r²SCAN+rVV10 predicts that one He atom in amorphous As2Se3 (at one cell's bottleneck, centred 2.08 Å from the nearest atom of the undisturbed glass, closest contact He to Se 2.61 Å) (remark: not checked against measurements; a learned potential made the glass; a lower path may be missing) has an E_a for permeation (highest transition state on the easiest route through the glass vs. the free gas) of 0.51 eV, an overall diffusion barrier along the optimal minimum-energy path (MEP) through the glass, referenced to the lowest-energy site of 0.48 eV and a ΔZPE (permeation barrier) of 0.04 eV. rev-vdW-DF2 on r²SCAN+rVV10 geometries gives one H2O molecule in GeO2 glass (diffusion bottleneck in a single cell, its center 2.01 Å from the closest atom of the guest-free glass, closest contact d(H–O) = 1.93 Å) (remark: not checked against measurements; a learned potential made the glass; one of the path's saddles is unconfirmed, so the barrier may be too low; a lower path may be missing) an E_a for permeation (highest transition state on the easiest route through the glass vs. the free gas) of 0.00 eV and an overall diffusion barrier along the optimal minimum-energy path (MEP) through the glass, referenced to the lowest-energy site of 1.21 eV. rev-vdW-DF2 on r²SCAN+rVV10 geometries predicts that one H2O molecule in amorphous Si40O70 (SiOₓ, x = 1.75) (at one cell's bottleneck, in a ring of 10 Si and 9 O atoms, centred 2.03 Å from the nearest atom of the undisturbed glass, closest contact H to O 1.68 Å) (remark: not checked against measurements; the glass is a bond-switching model) has an E_a for permeation (highest transition state on the easiest route through the glass vs. the free gas) of 0.43 eV and an overall diffusion barrier along the optimal minimum-energy path (MEP) through the glass, referenced to the lowest-energy site of 0.86 eV. r²SCAN+rVV10 gives one CO molecule in GeSe2 glass (diffusion bottleneck in a single cell, its center 2.36 Å from the closest atom of the guest-free glass, closest contact d(O–Se) = 3.06 Å) (remark: not checked against measurements; a learned potential made the glass; one of the path's saddles is unconfirmed, so the barrier may be too low) an E_a for permeation (highest transition state on the easiest route through the glass vs. the free gas) of 0.51 eV, an overall diffusion barrier along the optimal minimum-energy path (MEP) through the glass, referenced to the lowest-energy site of 0.82 eV and a ΔZPE (permeation barrier) of 0.03 eV. r²SCAN+rVV10 predicts that one NH3 molecule in TiSi2O6 glass (at one cell's bottleneck, in a ring of 3 Ti, 3 Si and 6 O atoms, centred 1.84 Å from the nearest atom of the undisturbed glass, closest contact H to O 2.00 Å) (remark: not checked against measurements; a learned potential made the glass) has an E_a for permeation (highest transition state on the easiest route through the glass vs. the free gas) of 0.31 eV, an overall diffusion barrier along the optimal minimum-energy path (MEP) through the glass, referenced to the lowest-energy site of 1.41 eV and a ΔZPE (permeation barrier) of 0.15 eV. rev-vdW-DF2 on r²SCAN+rVV10 geometries gives one triplet O2 molecule in Ta2O5 glass (at one cell's bottleneck, in a ring of 6 Ta and 6 O atoms, centred 1.8 Å from the nearest atom of the undisturbed glass, closest contact O to O 2.25 Å) (remark: not checked against measurements; a learned potential made the glass; bonds of the glass change; the search can miss sites where the gas takes an electron or reacts; the barrier is only a lower bound for its path; one of the path's saddles is unconfirmed, so the barrier may be too low; a lower path may be missing) an E_a for permeation (highest transition state on the easiest route through the glass vs. the free gas) of 3.23 eV and an overall diffusion barrier along the optimal minimum-energy path (MEP) through the glass, referenced to the lowest-energy site of 2.65 eV. r²SCAN+rVV10 gives one Ne atom in LaAlO3 glass (at one cell's bottleneck, in a ring of 1 Al, 3 La and 4 O atoms, centred 1.68 Å from the nearest atom of the undisturbed glass, closest contact Ne to O 2.40 Å) (remark: not checked against measurements; a learned potential made the glass; bonds of the glass change) an E_a for permeation (highest transition state on the easiest route through the glass vs. the free gas) of 1.55 eV and a ΔZPE (permeation barrier) of 0.03 eV.